Computed values

[r2SCAN] alpha-SnO, hydrogen interstitial defect paired with substitutional sodium on the tin site, defect charge of 0 (remark: such values missed their lab check, which had only other elements): initial-state Sn 3d core-level binding energy shift relative to the pristine crystal for an atom 4.3 Å from the defect center = -0.14 eV, initial-state Sn 3d core-level binding-energy shift relative to the perfect crystal (single atom 4.6 Å from the defect center, lower value of the 2 inequivalent sites at that distance) = -0.20 eV, initial-state chemical shift of the tin 3d binding energy, referenced to the perfect lattice, for the atom with the higher value of 2 distinct kinds lying 4.6 Å from the centre of the defect = -0.05 eV